Relaxed structures from a DFT study of these cases:
- C on O's site with added H near the interface of amorphous HfO2 on amorphous InGaZn4O7
- C on O's site near the interface of amorphous HfO2 on amorphous InGaZn4O7

They can include metastable forms and reference structures, such as a clean host or a free molecule. Learned potentials proposed many of the starting structures, and made any amorphous part.

A periodic cell (CGa11Hf40In11O156Zn44, charge +4), relaxed in r2SCAN:
263
Lattice="11 0 0 0 11 0 0 0 26.5684" pbc="T T T"
O 4.445 8.56 0.132
O 0.006 7.08 0.525
O 3.011 6.428 0.636
In 1.455 2.492 0.833
O 9.766 9.46 0.816
O 6.821 8.945 0.903
Zn 0.202 10.746 1.026
Zn 7.364 7.08 1.091
O 6.205 5.512 1.274
Zn 5.908 1.787 1.444
Zn 2.882 8.335 1.357
O 1.337 4.451 1.503
O 1.905 9.932 1.456
In 8.049 10.495 1.545
O 5.199 10.97 1.463
Zn 4.45 5.937 1.947
O 10.861 1.528 2.011
Zn 3.353 0.058 2.101
Zn 10.228 7.92 2.151
O 7.808 1.433 2.253
O 2.62 1.839 2.471
Zn 5.585 9.187 2.479
O 5.36 3.244 2.571
O 8.927 4.098 2.612
Zn 6.946 4.306 2.628
O 8.473 7.266 2.74
Ga 9.31 2.334 2.757
O 4.314 7.804 2.793
Zn 1.472 5.163 3.257
O 0.146 6.533 3.632
O 7.086 9.983 3.562
Zn 0.984 1.819 3.693
In 3.707 3.204 3.745
O 3.443 5.469 3.653
O 10.302 9.2 3.888
O 4.052 10.548 3.93
In 9.062 5.694 4.027
Zn 5.823 0.257 4.381
Ga 3.668 7.197 4.425
Zn 8.269 8.711 4.405
O 9.955 1.877 4.525
O 1.703 3.489 4.495
O 7.105 4.839 4.537
O 2.228 8.412 4.659
Ga 0.436 7.972 4.759
Zn 10.15 10.938 4.752
O 4.982 2.055 5.056
Ga 2.775 10.136 5.126
O 1.304 0.381 5.155
Zn 6.332 3.362 5.433
O 8.18 7.194 5.599
O 9.997 4.96 5.808
O 4.901 7.362 5.817
Zn 6.528 6.162 5.894
Zn 1 4.626 5.971
Zn 9.52 3.088 6.091
O 8.931 10.344 6.143
O 6.096 10.898 6.386
O 2.152 6.029 6.466
O 10.963 7.928 6.519
Ga 1.116 1.502 6.655
O 7.747 2.459 6.722
Zn 5.406 9.062 6.727
Zn 4.576 1.226 6.754
O 5.419 4.661 6.804
O 3.55 9.967 6.808
Ga 7.775 0.546 6.904
O 0.357 3.106 7.137
Zn 3.947 5.862 7.061
In 9.396 6.536 7.208
Zn 10.306 9.558 7.435
O 2.742 1.371 7.542
O 10.894 0.477 7.646
Zn 1.476 7.305 7.845
O 7.722 5.51 8.101
In 6.582 3.709 8.362
O 6.324 8.409 8.408
Ga 2.635 10.57 8.371
O 5.159 2.123 8.454
O 1.361 9.203 8.578
O 3.42 7.008 8.714
O 9.287 8.284 8.692
O 7.763 0.376 8.753
O 10.853 6.053 8.783
Zn 0.465 4.208 8.93
Zn 3.254 2.419 9.24
Ga 0.037 1.204 9.3
Zn 5.737 0.583 9.384
Zn 4.565 8.431 9.362
O 2.294 4.04 9.616
O 4.134 10.323 9.558
In 6.799 6.498 9.674
In 7.722 9.46 9.671
O 1.759 0.617 9.852
O 5.402 4.872 9.945
O 10.521 2.807 9.997
Ga 9.963 7.201 10.14
In 3.462 5.598 10.223
O 7.348 3.191 10.444
In 0.739 9.698 10.538
O 10.156 0.103 10.576
Zn 8.03 1.388 10.601
O 8.555 6.166 10.907
O 5.639 7.755 10.865
O 0.495 7.695 11.027
O 6.644 10.992 11.001
O 4.029 2.054 11.088
Zn 5.558 3.387 11.348
O 8.878 8.733 11.26
Zn 8.518 4.337 11.544
In 3.783 10.914 11.611
Zn 10.555 1.958 11.779
C 10.701 4.546 12.014
O 0.725 5.017 12.061
O 3.497 6.474 12.128
O 2.089 9.758 12.146
Zn 1.952 7.722 12.316
Zn 9.269 10.406 12.315
O 8.821 1.54 12.449
Zn 2.693 2.378 12.435
Ga 5.022 7.786 12.621
Zn 8.32 7.642 12.744
O 4.93 9.671 12.846
O 0.952 1.731 12.971
Zn 6.464 10.973 12.979
O 5.102 4.094 13.133
O 8.184 4.232 13.497
O 6.595 7.108 13.464
O 3.719 0.903 13.602
O 7.854 9.845 13.626
Zn 3.534 5.203 13.734
O 10.477 9.946 13.771
Zn 1.304 10.685 13.838
O 6.486 1.759 13.877
Zn 6.476 5.163 13.908
Ga 8.244 2.405 14.076
O 2.7 3.345 14.121
O 9.459 6.842 14.137
O 1.518 7.275 14.075
O 4.347 7.64 14.412
Zn 10.866 8.165 14.486
Hf 4.719 2.416 14.657
Zn 4.173 10.292 14.709
O 10.741 4.315 14.848
Hf 0.819 2.551 14.933
Zn 0.977 5.673 15.131
O 9.688 1.79 15.165
O 2.386 9.631 15.248
Hf 8.869 10.114 15.319
Hf 9.029 5.325 15.378
O 2.892 5.594 15.546
Hf 6.189 7.803 15.526
O 1.113 0.748 15.579
O 7 5.853 15.782
Hf 2.817 7.702 15.817
O 8.028 3.557 16.047
O 4.937 3.994 15.972
O 7.992 8.517 16.009
O 5.519 9.702 15.983
O 7.685 0.474 16.226
O 4.811 1.283 16.264
O 10.539 9.322 16.308
O 0.905 7.105 16.465
O 1.671 3.226 16.706
O 4.799 7.188 16.918
Hf 1.326 10.386 17.064
Hf 8.833 1.94 17.194
Hf 3.251 4.446 17.2
O 9.617 5.904 17.24
Hf 5.938 0.145 17.418
Hf 6.543 4.45 17.38
O 2.635 8.817 17.628
Hf 10.453 7.725 17.697
O 10.407 0.745 17.925
O 10.14 3.322 18.146
O 2.147 0.779 18.155
O 7.357 2.837 18.317
O 2.887 6.074 18.349
Hf 0.917 2.259 18.515
O 4.852 4.151 18.476
Hf 4.085 7.844 18.648
O 7.717 0.346 18.701
O 7.472 5.638 18.732
O 8.774 8.523 18.735
O 0.255 9.434 18.734
O 4.998 9.785 18.728
O 5.235 1.436 19.169
O 2.327 3.699 19.162
Hf 9.293 4.888 19.245
O 0.465 6.96 19.375
Hf 9.446 10.443 19.495
O 5.669 7.358 19.854
Hf 4.228 3.122 20.121
Hf 1.838 5.534 20.14
Hf 7.701 7.682 20.233
Hf 7.245 1.867 20.273
Hf 1.151 8.728 20.424
O 2.508 10.223 20.433
Hf 4.46 10.876 20.373
O 0.687 1.921 20.498
O 8.565 3.562 20.518
O 2.936 7.504 20.495
O 10.93 4.622 20.635
O 9.088 1.068 20.66
O 9.009 6.347 20.828
O 3.434 1.524 21.139
O 5.937 3.297 21.095
O 8.537 9.403 21.102
O 10.981 10.309 21.065
O 3.589 4.875 21.155
O 6.264 0.367 21.295
Hf 10.068 2.621 21.584
Hf 4.814 7.34 21.731
Hf 1.671 0.602 21.808
O 4.726 9.41 21.817
O 0.001 7.924 22.057
O 6.789 8.006 22.152
O 1.45 5.9 22.256
Hf 10.232 5.846 22.443
O 7.904 2.381 22.645
O 5.851 5.82 22.609
Hf 9.91 9.775 22.804
Hf 6.49 10.046 22.799
O 10.907 1.115 22.896
Hf 6.643 3.981 22.935
O 1.782 9.626 22.924
O 1.828 3.236 22.95
O 10.369 3.89 23.162
Hf 3.051 4.654 23.151
O 3.59 7.171 23.32
O 8.342 5.427 23.381
Hf 1.558 7.636 23.494
O 8.297 10.791 23.466
O 4.707 3.436 23.61
O 8.891 8.189 23.747
O 2.389 0.949 23.751
Hf 7.174 7.016 24.073
O 5.76 0.497 24.165
Hf 0.637 2.409 24.456
O 10.977 6.634 24.457
O 5.999 8.775 24.492
Hf 7.851 1.433 24.627
O 10.876 9.57 24.648
O 2.485 5.646 24.849
Hf 4.106 1.858 24.852
O 7.284 3.512 24.924
Zn 9.235 4.065 24.896
Hf 1.908 10.38 24.974
O 9.633 2.011 25.052
O 5.648 6.034 25.206
O 2.224 8.366 25.272
Hf 3.986 7.113 25.452
O 2.473 2.855 25.593
Hf 9.891 8.047 25.631
O 0.067 4.017 25.745
O 3.717 10.983 25.726
O 8.222 6.962 25.887
O 0.878 0.823 26.019
Hf 5.6 10.123 26.07
O 7.36 0.285 26.24
Zn 5.992 4.349 26.221
O 5.222 2.539 26.33
Hf 1.147 5.593 26.419

A periodic cell (CGa11Hf40In11O156Zn44, charge +4), relaxed in r2SCAN:
263
Lattice="11 0 0 0 11 0 0 0 26.5684" pbc="T T T"
O 4.4 8.586 0.157
O 10.972 7.095 0.54
O 2.962 6.435 0.662
O 9.718 9.472 0.85
In 1.486 2.479 0.851
O 6.796 8.939 0.9
Zn 0.157 10.755 1.04
Zn 7.336 7.072 1.067
O 6.18 5.516 1.294
Zn 5.925 1.74 1.404
Zn 2.834 8.331 1.408
O 1.297 4.432 1.495
O 1.859 9.935 1.472
O 5.173 10.935 1.549
In 8.004 10.477 1.59
Zn 4.432 5.958 1.942
O 10.871 1.514 2.033
Zn 3.326 0.012 2.147
Zn 10.191 7.928 2.13
O 7.79 1.372 2.394
O 2.637 1.816 2.472
O 8.95 4.047 2.525
Zn 5.542 9.101 2.466
O 5.424 3.181 2.571
Zn 6.975 4.27 2.566
O 8.456 7.211 2.72
Ga 9.316 2.289 2.767
O 4.242 7.769 2.839
Zn 1.483 5.114 3.235
O 3.454 5.374 3.586
O 0.145 6.496 3.605
O 7.032 9.893 3.588
Zn 0.997 1.778 3.691
In 3.753 3.163 3.71
In 9.13 5.614 3.94
O 10.22 9.173 3.879
O 3.993 10.584 4.033
Zn 5.809 0.238 4.321
Zn 8.233 8.6 4.323
O 9.956 1.841 4.538
O 1.754 3.432 4.495
O 7.193 4.782 4.488
Ga 3.538 7.068 4.47
O 2.155 8.394 4.478
Ga 0.386 7.967 4.698
Zn 10.105 10.901 4.787
O 5.063 2.043 5.028
O 1.23 0.295 5.111
Ga 2.696 10.049 5.136
Zn 6.442 3.304 5.365
O 8.258 7.125 5.566
O 10.101 4.887 5.717
O 4.947 7.293 5.705
Zn 6.566 6.136 5.755
Zn 1.115 4.65 5.921
Zn 9.575 3.038 6.089
O 2.354 6.136 6.139
O 8.981 10.292 6.25
O 6.017 10.817 6.376
O 0.08 7.939 6.518
Ga 1.173 1.45 6.587
Zn 5.399 8.97 6.587
Zn 4.665 1.278 6.733
O 7.788 2.348 6.727
O 5.54 4.618 6.77
Ga 7.724 0.423 6.931
O 3.177 9.453 6.858
Zn 4.043 5.762 6.994
O 0.471 3.077 7.056
In 9.525 6.455 7.088
O 2.831 1.147 7.361
Zn 1.914 7.707 7.454
Zn 10.364 9.532 7.515
O 0.019 0.481 7.694
O 7.942 5.32 8.047
O 6.432 8.306 8.185
In 6.667 3.6 8.301
Ga 2.55 10.489 8.368
O 5.194 2.063 8.469
O 3.56 7.042 8.54
O 10.874 5.787 8.608
O 7.678 0.212 8.77
Zn 0.651 4.064 8.811
O 1.204 9.224 8.794
O 9.364 8.15 8.851
O 2.58 4.126 9.084
Zn 3.302 2.352 9.197
Zn 4.733 8.425 9.23
Ga 0.203 1.227 9.343
In 6.935 6.453 9.403
O 4.149 10.257 9.438
Zn 5.737 0.565 9.518
In 7.667 9.328 9.748
O 1.987 0.814 9.795
O 5.551 4.896 9.885
In 3.597 5.612 10.04
Ga 10.121 6.744 9.956
O 10.752 2.862 10.107
O 7.363 3.02 10.345
O 10.133 0.251 10.499
Zn 8.188 1.25 10.521
In 0.053 9.377 10.644
O 6.125 7.92 10.669
O 8.61 6.09 10.874
O 4.068 2.041 11.092
O 0.41 7.333 11.107
O 6.71 10.993 11.11
Zn 5.572 3.36 11.289
In 3.361 10.88 11.336
Zn 8.427 4.226 11.39
O 8.944 8.948 11.419
O 1.964 4.373 11.703
O 3.669 6.824 11.728
Zn 10.631 1.867 11.835
C 0.924 4.739 11.972
O 1.648 9.841 12.003
Zn 2.111 7.908 12.091
Ga 5.184 7.8 12.305
O 4.556 9.514 12.419
O 8.865 1.501 12.465
Zn 8.354 7.426 12.517
Zn 2.913 2.235 12.616
Zn 8.731 10.495 12.574
Zn 6.051 0.099 12.971
O 1.049 1.76 13.042
O 5.144 4.231 12.988
O 8.341 4.195 13.312
O 6.559 7.135 13.349
O 4.077 0.739 13.526
Zn 0.178 5.837 13.471
Zn 6.659 5.129 13.742
O 1.428 7.255 13.743
Zn 0.942 10.845 13.837
O 9.548 6.776 13.93
O 7.351 10.027 13.939
O 10.162 10.004 13.87
O 6.571 1.903 14.047
Ga 8.34 2.45 14.024
Zn 3.869 4.862 14.217
O 2.886 3.088 14.339
Zn 3.855 9.928 14.3
Zn 10.776 8.288 14.522
O 4.389 8.069 14.729
O 10.825 4.434 14.764
Hf 4.815 2.178 14.934
O 2.044 9.639 14.984
Hf 0.916 2.702 15.057
O 9.647 1.882 15.235
O 7.15 5.836 15.542
Hf 8.721 10.146 15.459
Hf 9.207 5.444 15.569
O 2.915 5.692 15.565
Hf 2.44 7.637 15.566
Hf 6.283 7.722 15.584
O 1.072 0.864 15.657
O 8.235 8.302 15.925
O 4.937 3.927 15.964
O 0.516 7.375 16.147
O 8.181 3.796 16.17
O 4.778 0.91 16.357
O 7.661 0.469 16.509
O 10.436 9.687 16.512
O 1.7 3.336 16.797
O 5.314 6.594 17.045
O 5.778 9.136 16.96
Hf 1.376 10.416 17.041
Hf 8.807 2.096 17.221
Hf 3.244 4.631 17.302
O 2.763 8.793 17.288
Hf 6.524 4.661 17.386
O 9.641 6.041 17.402
Hf 10.38 7.938 17.749
Hf 5.923 0.064 17.756
O 10.162 3.484 18.144
O 2.047 0.844 18.188
O 10.249 0.946 18.176
O 7.268 2.869 18.3
Hf 4.426 7.971 18.263
O 2.964 6.287 18.387
O 4.836 4.172 18.475
Hf 0.871 2.361 18.59
O 7.474 5.723 18.779
O 8.774 8.661 18.833
O 0.368 9.538 18.758
O 7.556 0.278 19.004
O 4.737 9.907 19.002
O 2.288 3.87 19.2
O 5.175 1.487 19.297
Hf 9.322 5.009 19.307
O 0.437 7.067 19.355
Hf 9.423 10.59 19.596
O 5.622 7.484 19.846
Hf 4.188 3.226 20.155
Hf 1.814 5.704 20.193
Hf 7.182 1.945 20.347
Hf 7.652 7.779 20.303
O 8.546 3.617 20.496
Hf 1.136 8.834 20.506
O 0.603 2.048 20.563
O 2.42 10.383 20.599
Hf 4.372 10.991 20.615
O 10.888 4.757 20.709
O 2.79 7.589 20.7
O 9.009 1.139 20.806
O 8.953 6.446 20.89
O 5.897 3.411 21.127
O 10.897 10.389 21.122
O 3.346 1.7 21.22
O 3.549 4.964 21.217
O 8.409 9.511 21.24
O 6.192 0.508 21.478
Hf 9.974 2.721 21.664
Hf 4.706 7.398 21.718
Hf 1.581 0.768 21.89
O 4.699 9.463 21.945
O 10.964 7.969 22.084
O 6.723 8.019 22.176
O 1.403 5.909 22.33
Hf 10.177 5.931 22.503
O 5.766 5.882 22.636
O 7.864 2.496 22.701
Hf 6.561 10.05 22.806
Hf 9.895 9.85 22.888
O 10.819 1.172 22.98
O 1.718 3.196 22.951
Hf 6.557 4.062 22.985
O 1.644 9.683 22.999
O 10.301 3.97 23.233
Hf 2.939 4.626 23.178
O 8.27 5.48 23.403
O 3.584 7.267 23.393
Hf 1.553 7.675 23.498
O 4.632 3.464 23.639
O 8.29 10.866 23.587
O 2.38 0.958 23.803
O 8.852 8.232 23.769
Hf 7.107 7.058 24.096
O 5.731 0.545 24.247
Hf 0.534 2.459 24.533
O 10.952 6.693 24.476
O 6.048 8.855 24.54
Hf 7.767 1.5 24.692
O 10.792 9.655 24.753
Hf 4.067 1.863 24.868
Zn 9.146 4.143 24.945
O 2.445 5.667 24.86
O 7.206 3.576 24.977
Hf 1.854 10.403 25.022
O 9.548 2.079 25.144
O 5.606 6.081 25.246
O 2.156 8.388 25.309
Hf 3.927 7.133 25.486
O 2.41 2.913 25.584
Hf 9.854 8.069 25.645
O 3.667 0.013 25.797
O 10.986 4.084 25.765
O 8.204 6.948 25.89
O 0.829 0.868 26.056
Hf 5.556 10.159 26.091
Zn 5.905 4.373 26.25
O 7.266 0.402 26.362
O 5.133 2.572 26.373
Hf 1.106 5.609 26.429

A periodic cell (CGa11Hf40In11O156Zn44), relaxed in r2SCAN:
263
Lattice="11 0 0 0 11 0 0 0 26.5684" pbc="T T T"
O 4.391 8.606 0.131
O 10.945 7.113 0.556
O 2.947 6.469 0.656
In 1.454 2.519 0.848
O 6.769 8.969 0.916
O 9.707 9.494 0.876
Zn 7.333 7.108 1.114
Zn 0.139 10.788 1.055
O 6.165 5.552 1.318
Zn 5.893 1.793 1.435
Zn 2.853 8.368 1.433
O 1.86 9.97 1.443
O 1.279 4.482 1.478
O 5.162 10.977 1.524
In 7.984 10.514 1.591
O 10.845 1.574 2.033
Zn 4.417 6.022 1.971
Zn 3.314 0.065 2.142
Zn 10.158 7.93 2.176
O 7.791 1.446 2.321
O 2.609 1.864 2.48
Zn 5.53 9.144 2.5
O 5.39 3.246 2.582
O 8.893 4.137 2.674
Zn 6.917 4.37 2.696
Ga 9.289 2.372 2.78
O 8.415 7.267 2.784
O 4.221 7.814 2.868
Zn 1.46 5.193 3.216
O 3.439 5.434 3.611
O 0.108 6.533 3.648
O 7.034 9.963 3.578
Zn 0.974 1.854 3.725
In 3.721 3.225 3.735
O 10.245 9.203 3.898
O 3.969 10.613 4.005
In 9.035 5.726 4.12
Zn 5.777 0.253 4.367
O 1.706 3.542 4.445
O 9.952 1.907 4.525
Zn 8.203 8.709 4.455
O 7.086 4.893 4.618
Ga 3.605 7.069 4.597
O 2.18 8.386 4.571
Zn 10.129 10.965 4.719
Ga 0.392 7.989 4.758
O 5.018 2.079 5.029
O 1.244 0.321 5.124
Ga 2.727 10.063 5.174
Zn 6.357 3.377 5.466
O 8.257 7.218 5.67
O 5.042 7.398 5.697
Zn 1.035 4.725 5.906
O 10.039 4.995 5.861
Zn 9.554 3.104 6.112
Zn 6.52 6.161 6.087
O 8.9 10.416 6.111
O 2.369 6.127 6.253
O 6.01 10.864 6.366
O 0.075 7.98 6.561
Ga 1.151 1.399 6.664
O 7.764 2.44 6.734
Zn 5.364 9.003 6.724
Zn 4.659 1.307 6.754
Ga 7.686 0.519 6.938
O 0.455 3.059 6.95
O 5.353 4.535 6.865
O 3.318 9.528 6.874
In 9.457 6.625 7.326
O 2.832 1.159 7.39
Zn 10.232 9.636 7.385
Zn 3.71 5.333 7.451
Zn 1.966 7.689 7.541
O 0.018 0.439 7.76
O 7.642 5.531 7.972
O 6.339 8.339 8.323
In 6.581 3.659 8.396
O 5.217 2.036 8.478
Ga 2.676 10.498 8.451
O 7.674 0.275 8.749
Zn 0.683 3.996 8.712
O 10.697 5.658 8.734
O 9.391 8.453 8.738
O 1.405 9.178 8.747
O 3.479 6.931 8.823
O 2.649 4.184 8.86
Zn 3.322 2.389 9.213
Zn 4.631 8.373 9.43
Ga 0.269 1.037 9.502
Zn 5.721 0.581 9.627
In 6.736 6.473 9.594
O 4.192 10.259 9.584
O 2.068 0.798 9.833
In 7.674 9.349 9.783
O 10.863 2.745 9.965
O 5.375 4.893 10.024
In 10.943 9.039 10.279
O 7.35 3.064 10.375
In 3.337 5.537 10.428
O 10.106 10.989 10.423
Zn 8.241 1.288 10.464
Ga 10.289 5.987 10.492
O 6.042 8.014 10.84
O 8.399 6.15 10.888
O 4.106 2.079 11.03
O 0.562 7.225 10.992
O 6.854 10.969 11.093
Zn 5.578 3.354 11.367
Zn 8.48 4.191 11.482
O 8.935 8.885 11.472
In 3.345 10.982 11.529
C 10.445 4.492 11.776
O 1.593 9.815 11.91
Zn 10.648 2.554 11.967
O 2.413 4.562 12.048
O 3.71 6.925 12.061
Zn 2.043 7.959 12.15
Zn 9.403 10.576 12.294
O 9.011 1.498 12.356
Zn 2.743 2.631 12.392
Zn 8.297 7.398 12.527
Ga 5.166 7.958 12.565
O 4.717 9.746 12.605
O 1.034 1.77 13.011
Zn 6.389 10.784 12.962
Zn 0.7 5.365 13.05
O 5.182 4 13.178
O 6.551 7.038 13.403
O 3.716 0.944 13.46
O 8.216 4.096 13.474
Zn 3.537 5.092 13.633
Zn 1.058 10.833 13.699
O 6.534 1.611 13.817
O 9.537 6.634 13.844
O 1.414 7.067 13.755
Ga 8.253 2.279 13.91
Zn 6.54 5.098 13.912
O 10.237 9.918 13.9
Zn 10.76 8.058 14.324
O 7.194 9.581 14.281
O 2.95 3.207 14.386
Zn 4.083 10.255 14.603
Hf 4.801 2.232 14.693
O 10.97 4.258 14.714
O 4.533 8.195 14.721
O 2.192 9.703 14.876
Hf 1.152 2.666 15.015
O 9.342 1.508 15.186
Hf 9.292 5.24 15.321
O 3.131 5.741 15.441
Hf 2.595 7.695 15.408
Hf 8.773 10.293 15.393
Hf 6.523 7.829 15.524
O 0.99 0.833 15.641
O 7.262 5.87 15.585
O 4.764 0.669 16.021
O 5.092 3.747 16.058
O 0.657 7.897 16.144
O 8.486 8.314 16.113
O 8.191 3.719 16.168
O 7.556 0.441 16.55
O 10.269 9.962 16.657
O 1.876 3.272 16.829
Hf 1.331 10.247 16.883
O 5.397 6.555 17.015
O 5.892 9.089 17.012
Hf 3.398 4.625 17.137
O 9.803 5.993 17.101
Hf 8.753 2.055 17.216
O 2.922 8.75 17.174
Hf 6.61 4.699 17.359
Hf 10.131 7.984 17.484
Hf 5.854 0.055 17.663
O 1.955 0.661 18.116
O 10.257 3.491 18.054
Hf 4.485 7.91 18.187
O 10.162 1.005 18.305
O 7.26 2.851 18.312
O 2.982 6.222 18.333
Hf 0.916 2.275 18.523
O 4.902 4.266 18.511
O 7.693 5.79 18.727
O 0.392 9.32 18.652
O 8.772 8.641 18.925
O 7.488 0.267 19.016
O 4.726 9.871 18.967
O 5.098 1.486 19.21
O 2.313 3.79 19.23
Hf 9.577 5.094 19.176
O 0.234 6.751 19.265
Hf 9.346 10.589 19.576
O 5.634 7.403 19.836
Hf 4.191 3.226 20.094
Hf 1.825 5.655 20.089
Hf 7.206 1.98 20.31
Hf 7.663 7.671 20.298
O 8.648 3.616 20.376
Hf 1.089 8.791 20.411
O 0.625 1.984 20.524
O 2.733 7.55 20.638
O 2.4 10.313 20.598
Hf 4.363 10.966 20.56
O 10.936 4.647 20.754
O 8.974 1.107 20.853
O 8.967 6.377 20.944
O 5.9 3.404 21.114
O 10.871 10.341 21.056
O 3.339 1.664 21.191
O 3.566 4.984 21.204
O 8.345 9.5 21.29
O 6.163 0.51 21.438
Hf 10.002 2.729 21.577
Hf 4.687 7.355 21.675
Hf 1.584 0.729 21.861
O 4.713 9.426 21.884
O 10.951 7.962 22.06
O 6.707 7.965 22.165
O 1.396 5.913 22.322
Hf 10.208 5.878 22.476
O 7.857 2.526 22.68
O 5.741 5.866 22.65
Hf 6.595 10.02 22.714
O 1.72 3.209 22.941
Hf 9.891 9.858 22.859
O 10.83 1.135 22.96
Hf 6.535 4.051 22.982
O 1.603 9.707 23.018
Hf 2.934 4.643 23.144
O 10.295 3.925 23.217
O 3.569 7.289 23.37
O 8.271 5.471 23.453
Hf 1.536 7.688 23.467
O 4.614 3.463 23.632
O 8.281 10.873 23.562
O 2.364 0.97 23.801
O 8.837 8.252 23.784
Hf 7.105 7.064 24.101
O 5.72 0.586 24.241
Hf 0.524 2.457 24.498
O 10.954 6.709 24.487
O 6.058 8.882 24.507
Hf 7.752 1.494 24.657
O 10.762 9.678 24.76
Hf 4.057 1.87 24.864
Zn 9.128 4.131 24.91
O 2.451 5.667 24.853
O 7.17 3.562 24.983
Hf 1.829 10.415 25.026
O 9.536 2.085 25.123
O 5.593 6.102 25.258
O 2.132 8.394 25.292
Hf 3.907 7.149 25.473
O 2.386 2.911 25.581
Hf 9.841 8.092 25.649
O 3.658 0.015 25.779
O 10.976 4.099 25.75
O 8.179 6.996 25.918
O 0.808 0.882 26.059
Hf 5.558 10.175 26.064
O 7.281 0.385 26.325
Zn 5.898 4.392 26.276
O 5.093 2.6 26.391
Hf 1.084 5.643 26.402
